Simulation summary

We ran r²SCAN-D4//ωB97X-D3(BJ) on the reaction CHFClBr(g) + e⁻ → CHClBr⁺(g) + F(g) + 2e⁻ and found that its 0 K thermochemical threshold energy is 12.70 eV.
We ran CCSD(T)//ωB97X-D3(BJ) on dissociative electron attachment to gas-phase InH2Br yielding H⁻ and InHBr (remark: not checked against measurements) and found that its 0 K thermochemical threshold energy is 2.19 eV.
We ran ωB97M-V//ωB97X-D3(BJ) on the gas-phase ion-pair formation e⁻ + MoPhF5 → MoF5⁻ + Ph⁺ + e⁻ (remark: not checked against measurements; far from the other functionals) and found that its 0 K thermochemical threshold energy is 6.06 eV.
When the gas-phase dissociative electron attachment e⁻ + As(SiMe3)Cl2 → As(SiMe3)Cl⁻ + Cl is calculated with ωB97M-V//ωB97X-D3(BJ) (remark: not checked against measurements), the 0 K thermochemical threshold energy is 1.49 eV.
We ran r²SCAN-D4//ωB97X-D3(BJ) on the gas-phase dissociative ionization e⁻ + TiF2Cl2 → TiFCl2⁺ + F + 2 e⁻ (remark: not checked against measurements) and found that its 0 K thermochemical threshold energy is 14.63 eV.
We ran r²SCAN-D4//ωB97X-D3(BJ) on the gas-phase dissociative electron attachment e⁻ + nPrCOOH → CH3CH2CHC(O)OH + H⁻ (parent molecule: butyric acid) (remark: not checked against measurements) and found that its 0 K thermochemical threshold energy is 3.03 eV.
We ran CCSD(T)//ωB97X-D3(BJ) on the gas-phase dissociative electron attachment e⁻ + InMe2(NCO) → InMe2 + NCO⁻ (remark: not checked against measurements) and found that its 0 K thermochemical threshold energy is 0.66 eV.
We ran ωB97M-V//ωB97X-D3(BJ) on the gas-phase ion-pair formation e⁻ + Si(nBu)F3 → SiF3⁻ + nBu⁺ (rearranged) + e⁻ (remark: not checked against measurements) and found that its 0 K thermochemical threshold energy is 8.69 eV.
When the gas-phase dissociative ionization e⁻ + AlCpH → AlH⁺ + Cp + 2 e⁻ is calculated with r²SCAN-D4//ωB97X-D3(BJ) (remark: not checked against measurements), the 0 K thermochemical threshold energy is 10.40 eV.
When the gas-phase dissociative ionization e⁻ + MoBr2(CO)3 → MoBr(CO)3 + Br⁺ + 2 e⁻ is calculated with ωB97M-V//ωB97X-D3(BJ) (remark: not checked against measurements; a ground state's spin is unsure), the 0 K thermochemical threshold energy is 14.18 eV.
When the gas-phase dissociative ionization e⁻ + YO(OH) → Y(OH) + O⁺ + 2 e⁻ is calculated with PBE0-D3(BJ)//ωB97X-D3(BJ) (remark: not checked against measurements), the 0 K thermochemical threshold energy is 19.98 eV.
When dissociative electron attachment to gas-phase MoF(OH) yielding F⁻ and Mo(OH) is calculated with PBE0-D3(BJ)//ωB97X-D3(BJ) (remark: not checked against measurements), the 0 K thermochemical threshold energy is 2.05 eV.
We ran ωB97M-V//ωB97X-D3(BJ) on the I⁻ + Ir(CO)3⁺ ion-pair channel of gas-phase IrI(CO)3 under electron impact (remark: not checked against measurements) and found that its 0 K thermochemical threshold energy is 7.58 eV.
When the gas-phase dissociative electron attachment e⁻ + HfCp(OH) → HfCp + OH⁻ is calculated with ωB97M-V//ωB97X-D3(BJ) (remark: not checked against measurements; spin-contaminated), the 0 K thermochemical threshold energy is 4.05 eV.
When the gas-phase dissociative ionization e⁻ + Sn(nBu)Cl3 → Sn(nBu)Cl2⁺ + Cl + 2 e⁻ is calculated with ωB97M-V//ωB97X-D3(BJ) (remark: not checked against measurements), the 0 K thermochemical threshold energy is 11.07 eV.
When the gas-phase DEA pathway from W(NH2)3 to the fragment anion NH2⁻ and its neutral counterpart W(NH2)2 is calculated with CCSD(T)//ωB97X-D3(BJ) (remark: not checked against measurements; a ground state's spin is unsure), the 0 K thermochemical threshold energy is 3.36 eV.